DFT results

defect chalcopyrite Ga2S4Zn was studied in GGA-PBE, where its formation energy equals -0.74 eV per atom.
Within PET-OMat-S (machine-learned potential), CoIn2N4Ti (No. 187) is found to have a formation energy of -0.11 eV per atom.